First-principles data

MACE-MPA-0+D3(BJ) (machine-learned potential) gives GaB3N2P2 [Imm2] (+1.6% biaxial strain in the (010) plane) a lowest optical phonon at the zone centre (negative if imaginary) of -315.2 cm⁻¹.
PBE gives B2 RuAl [Pm-3m] (+2% uniaxial strain along [111]) a lowest optical phonon at the zone centre (negative if imaginary) of 282.0 cm⁻¹.
PBEsol gives orthorhombic Ta₂O₅ [#65] ((001) in-plane biaxial strain of -0.8%) a lowest optical phonon at the zone centre (negative if imaginary) of -40.76 cm⁻¹.
PBE gives wurtzite CdS [P63mc] (+1% biaxial strain in the (0001) plane) a lowest optical phonon at the zone centre (negative if imaginary) of 50.69 cm⁻¹.
CHGNet 0.3.0 (machine-learned potential) gives cubic CsKCrF₆ [#216] a lowest optical phonon at the zone centre (negative if imaginary) of -25.13 cm⁻¹.
PBE predicts that HgZnS2 [R3m] (at 4 GPa) has a lowest optical phonon at the zone centre (negative if imaginary) of 31.70 cm⁻¹.
optB88-vdW predicts that a nanosheet of NbSe₂ (+1% in-plane uniaxial strain perpendicular to the shortest lattice vector) has a lowest optical phonon at the zone centre (negative if imaginary) of 121.7 cm⁻¹.
PET-OMat-S (machine-learned potential) gives tetragonal TiAuAg₂ [#123] a lowest optical phonon at the zone centre (negative if imaginary) of 108.7 cm⁻¹.
PBEsol gives cubic Cu₂AuSn [#216] a lowest optical phonon at the zone centre (negative if imaginary) of 95.30 cm⁻¹.
SevenNet-l3i5 (machine-learned potential) gives rhombohedral Cs₂BiPb₃ [#166] a lowest optical phonon at the zone centre (negative if imaginary) of -64.36 cm⁻¹.
PBE gives a sheet of WSTe (+1% biaxial strain in its plane) a lowest optical phonon at the zone centre (negative if imaginary) of 148.9 cm⁻¹.
PBE predicts that tetragonal CSi₉ [#82] has a lowest optical phonon at the zone centre (negative if imaginary) of 186.2 cm⁻¹.
BKS (force field) gives quartz (SiO₂) [#154] ((0001) in-plane biaxial strain of -1%) a lowest optical phonon at the zone centre (negative if imaginary) of 174.1 cm⁻¹.
PET-OMat-S (machine-learned potential) predicts that hexagonal AgAu₃InBi [#187] has a lowest optical phonon at the zone centre (negative if imaginary) of -28.45 cm⁻¹.
PBE gives AlSn [P-6m2] (-4.5% uniaxial strain along [0001], other dimensions held) a lowest optical phonon at the zone centre (negative if imaginary) of 127.6 cm⁻¹.
PBEsol predicts that sudburyite (PdSb) [#194] has a lowest optical phonon at the zone centre (negative if imaginary) of 84.69 cm⁻¹.
PET-MAD-S 1.6 (machine-learned potential) predicts that InGaAlP3 [P3m1] has a lowest optical phonon at the zone centre (negative if imaginary) of 58.52 cm⁻¹.
PBE gives a sheet of SnS2 a lowest optical phonon at the zone centre (negative if imaginary) of 187.3 cm⁻¹.
r2SCAN gives InAlAsSb [R3m] a lowest optical phonon at the zone centre (negative if imaginary) of 49.55 cm⁻¹.
SevenNet-l3i5 (machine-learned potential) predicts that tetragonal Li₂TaSbO₆ [#83] has a lowest optical phonon at the zone centre (negative if imaginary) of -191.4 cm⁻¹.
LDA gives SiGe [R-3m] (-1% biaxial strain in the (11-20) plane) a lowest optical phonon at the zone centre (negative if imaginary) of 75.79 cm⁻¹.
PBE+D3(BJ) gives Bi3InS3Se3 [R3m] a lowest optical phonon at the zone centre (negative if imaginary) of 21.36 cm⁻¹.
PBEsol gives a sheet of CuSnO2 a lowest optical phonon at the zone centre (negative if imaginary) of 152.9 cm⁻¹.
PBEsol predicts that tetragonal Li₂PdBr₄ [#123] has a lowest optical phonon at the zone centre (negative if imaginary) of -110.3 cm⁻¹.
r²SCAN+D4 predicts that gamma-GaSe [R3m] has a lowest optical phonon at the zone centre (negative if imaginary) of 59.43 cm⁻¹.
PET-OMat-S (machine-learned potential) gives tetragonal In₂AlAs₃ [#119] (biaxially strained by -3.6% in the (110) plane, cell otherwise fixed) a lowest optical phonon at the zone centre (negative if imaginary) of 41.46 cm⁻¹.
Tersoff (force field) gives tetragonal ordered Ge₀.₉Si₀.₁ [#119] (+2.4% shear deformation between [001] and [100]) a lowest optical phonon at the zone centre (negative if imaginary) of 81.25 cm⁻¹.
LDA predicts that wurtzite InAs [#186] has a lowest optical phonon at the zone centre (negative if imaginary) of 39.96 cm⁻¹.
PBEsol gives trigonal ordered In₀.₂₅Ga₀.₂₅Al₀.₅P [#156] ((0001) in-plane biaxial strain of +3%) a lowest optical phonon at the zone centre (negative if imaginary) of 52.95 cm⁻¹.
PBEsol predicts that tetragonal YScN₂ [#123] has a lowest optical phonon at the zone centre (negative if imaginary) of -133.9 cm⁻¹.
PBEsol predicts that a nanosheet of SbAlSe₂Te has a lowest optical phonon at the zone centre (negative if imaginary) of 36.59 cm⁻¹.
LDA gives monoclinic Ti₄VCrC₄ [#12] a lowest optical phonon at the zone centre (negative if imaginary) of 180.4 cm⁻¹.